Simulation summary

crystal	system	functional	remark	free energy of reaction ΔG$_r$ (T = 25 °C) [kJ/mol]
aqueous-phase reaction H$_2$O$_2$ + Si(OH)$_2$(CH$_3$)(OSi(OH)$_3$) → Si(OH)$_2$(CH$_3$)(OOH) + Si(OH)$_4$	purely implicit solvation in pure water, undissociated molecules at 1 M	LC-ωPBE-D3(BJ)/SMD//B3LYP-D4	checked against only a few measurements	28.9